- SrMnSi (space group P4/nmm): GGA-PBEsol (remark: without LO-TO splitting) ω_max(Γ) 376 cm⁻¹
- Mg₂Sc₃Cu (space group P4/mmm), substitutional Pb impurity at the Mg site (Pb_Mg), on 1 of 8 sublattice sites: MS0 (remark: doubtful: it includes the strain energy of another functional's geometry) substitution energy E_sub -1.41 eV
- ordered W₀.₁₂₅Mo₀.₈₇₅ (space group R3̄m): r2SCAN meta-GGA average DOS within approximately ±0.4 eV of the Fermi level 0.606 states/eV per atom
- PdZnF₆ (space group R3̄), substitutional Cd impurity at the Zn site (Cd_Zn), on 1 of 4 sublattice sites: r2SCAN meta-GGA substitution energy E_sub 0.50 eV
- Zr₂Rh₂₅ (space group I4/mmm), mid pair: GGA-PBEsol average DOS within approximately ±0.4 eV of the Fermi level 1.279 states/eV per atom
- PdPS (space group P213), (001) surface, 11.6 Å film: r2SCAN meta-GGA CBM depth below vacuum 5.16 eV
- In₆GaPAs₆ (space group Cm), substitutional Sn impurity at the As site (Sn_As) (site 2 of 6), on 1 of 18 sublattice sites: GGA-PBEsol (remark: doubtful: the moment doesn't fit the electron count, so bands are partly filled on this k-mesh) theoretical energy of the lowest unoccupied state relative to the highest occupied state 0.000 eV
- CsCuAs (space group C2/m): GGA-PBEsol Debye temperature from elastic wave velocities 161.6 K
- K₂LaO₆I (space group Fm3̄m): GGA-PBEsol single-crystal elastic constant C44 38.90 GPa, VRH Poisson's ratio 0.285
- Y₅ScSb₆ (space group C2/m), substitutional Ge impurity at the Sb site (Ge_Sb) (site 2 of 2), on 1 of 18 sublattice sites: r2SCAN meta-GGA average DOS within approximately ±0.4 eV of the Fermi level 0.160 states/eV per atom
- BaNiCu₂ (space group R3̄m), substitutional Zn impurity at the Cu site (Zn_Cu), on 1 of 16 sublattice sites: r2SCAN meta-GGA average DOS within approximately ±0.4 eV of the Fermi level 0.604 states/eV per atom
- Hf₂SnS₄Se₂ (space group Cm): DFT-LDA (remark: doubtful) electron effective mass m* 0.69 m₀
- Mo₂Ru₃Co₂ (space group P3m1): optB88-vdW average DOS within approximately ±0.4 eV of the Fermi level 1.078 states/eV per atom, spin polarization ratio near the Fermi energy -6.41 %, largest atomic spin magnetic moment 1.425 μB
- Cs₂PbCl₂Br₂(100) (space group I4/mmm), 5.6 Å thick film: HSE06 hybrid DFT theoretical minimum vertical band gap 4.330 eV
- CaNiSi₂(001) (space group Cmcm), 3.9 Å thick film: mBEEF theoretical E_gap 0.00 eV
- WMo₂VTe₈ (space group P3m1), neutral Te interstitial (Teᵢ), 36-site supercell, all Δμ = 0 relative to the elemental phases: PET-OMat-S (machine-learned potential) (remark: doubtful: it includes the strain energy of another functional's geometry) defect formation energy 2.03 eV